Simulation summary

r2SCAN+rVV10 gives the reaction PH2* → PH* + H* (decomposition of an adsorbed fragment; the group's H moves to a surface Si atom that is two bonds from its site) at two neighbouring atoms of a step's edge (Si-PH2 and bare Si) on 4H-SiC(000-1) with bilayer-height steps and H termination away from the reaction site (2.62 nm² cell) a ZPE correction to the barrier of -0.10 eV and a change in the calculated reaction energy on including ZPE of -0.02 eV. r2SCAN+rVV10 predicts that the reaction NH3(g) → NH2* + H* (dissociative adsorption; NH2 goes to the Ga atom and H to the N atom) at two bonded surface atoms (bare Ga and bare N) on adsorbate-free Al0.25Ga0.75N(10-10) (1.29 nm² cell) (remark: one random arrangement of the alloy; the adsorbed state is at another site) has a difference in zero-point energy between the transition state and the adsorbed state of -0.15 eV and a ZPE shift of the initial-state adsorption energy (before reaction) of 0.12 eV. r2SCAN+rVV10 gives the reaction SiH2Cl2(g) → SiHCl2* + H* (dissociative adsorption; SiHCl2 goes to the Ge atom and H to the Si atom) at two bonded surface atoms (bare Si and bare Ge) on otherwise hydrogen-covered silicon (110) surface (1.25 nm² cell) a difference in zero-point energy between the transition state and the adsorbed state of -0.01 eV, a ΔE_ZPE of the TS with respect to the separated reactants of 0.00 eV, a ZPE shift of the initial-state adsorption energy (before reaction) of 0.00 eV and a ZPE(product) − ZPE(separated reactants) of 0.04 eV. r2SCAN+rVV10 predicts that the reaction N-MoF5* + NH3 + NH3 → N-MoF4(NH2)* + NH3·HF (co-reactant's ligand exchange; following N-H* + MoF6 → N-MoF5* + HF; the grafted Mo is bonded to one N of the surface; one surface proton has also moved) on β-Si3N4(0001) with 6.0 surface NH2 and 6.0 surface NH species per square nanometre (1.50 nm² cell) (remark: the relay never takes the proton) has a difference in zero-point energy between the transition state and the adsorbed state of 0.02 eV and a ΔE_ZPE of the TS with respect to the separated reactants of 0.17 eV. r2SCAN+rVV10 predicts that the etch step *Ru + *O → RuO(g) (the Ru is an adatom, and takes O from the terrace) on Ru(0001) with 1.0 O per nm² on its terrace (1.01 nm² cell) has a ΔZPE of the barrier of -0.03 eV. r2SCAN+rVV10 gives the ligand transfer F* + SOCl2 → Cl* + SOFCl, which hands Cl to a top Hf atom (originally bonded to 5 F and 1 O) on amorphous HfO2 with 6.7 F per nm² (1.19 nm² cell) (remark: one patch of a glass that a learned potential made; the surface is metastable, as it has a lower form) a ZPVE correction to the activation barrier from the adsorbed state of -0.03 eV, a ZPVE correction to the saddle-point energy relative to isolated reactants of 0.00 eV, a zero-point energy change upon adsorption prior to reaction of 0.03 eV and a ZPE(separated products) − ZPE(separated reactants) of 0.01 eV. r2SCAN+rVV10 gives the etch step (*Si)2(*SiH)SnF + HF(g) + H2O(g) → (*Si)(*SiH)SnF2 + *SiH + H2O(g) (HF breaking the Sn-Si back bond, with H2O as the proton's relay; Sn in place of the reacting Si atom) on Si(100)-(2×1) slab fully H-capped at the dimers, one H per dimer atom (1.18 nm² cell) a ZPVE correction to the activation barrier from the adsorbed state of -0.15 eV, a ZPVE correction to the saddle-point energy relative to isolated reactants of 0.02 eV, a ZPE correction to the co-adsorption energy of the two molecules in the pre-reaction state of 0.17 eV and a ZPE(separated products) − ZPE(separated reactants) of 0.00 eV. r2SCAN+rVV10 predicts that the etch step (*O)3SiBr + HF(g) + H2O(g) → (*O)3SiF + HBr(g) + H2O(g) (HF replacing Br, with H2O as the proton's relay) on hydroxylated (101) face of α-cristobalite (SiO2) bearing 4.9 Q³ silanols per nm² (1.63 nm² cell) (remark: the saddle covers only part of the step) has a change in zero-point energy from the adsorbed reactant to the transition state of 0.03 eV and a ΔE_ZPE of the transition state vs. separated reactants of 0.21 eV. r2SCAN+rVV10 predicts that the reaction SiMe3(NMe2) → SiMe3* + NMe2* (dissociative adsorption) on clean Ag(111) (1.15 nm² cell) has a difference in zero-point energy between the transition state and the adsorbed state of -0.06 eV, a ΔE_ZPE of the TS with respect to the separated reactants of -0.07 eV, a ZPE shift of the initial-state adsorption energy (before reaction) of -0.01 eV and a ZPE(product) − ZPE(separated reactants) of -0.06 eV. r2SCAN+rVV10 gives the reaction O-H* + W(NtBu)2(NMe2)2 → O-W(NtBu)2(NMe2)* + HNMe2 (first ligand exchange) on hydroxylated alpha-Al2O3 (0001) surface with 15.3 bridging OH groups per square nanometre (1.37 nm² cell) a difference in zero-point energy between the transition state and the adsorbed state of -0.07 eV, a ΔE_ZPE of the TS with respect to the separated reactants of -0.06 eV and a ZPE shift of the initial-state adsorption energy (before reaction) of 0.01 eV. r2SCAN+rVV10 gives the etch step *Nb + *Br → NbBr(g) (the Nb is an adatom, and takes Br from the terrace) on Nb(110) + 0.8 Br nm⁻² (terrace) (1.23 nm² cell) (remark: the saddle may be that of another motion) a ΔZPE of the barrier of -0.01 eV. r2SCAN+rVV10 gives the reaction Ge2H6(g) → GeH3* + GeH3* (dissociative adsorption) at two bonded surface atoms (bare Ge and bare Ge) on otherwise hydrogen-covered germanium (110) surface (1.36 nm² cell) a difference in zero-point energy between the transition state and the adsorbed state of -0.06 eV, a ΔE_ZPE of the TS with respect to the separated reactants of -0.06 eV and a ZPE shift of the initial-state adsorption energy (before reaction) of 0.00 eV.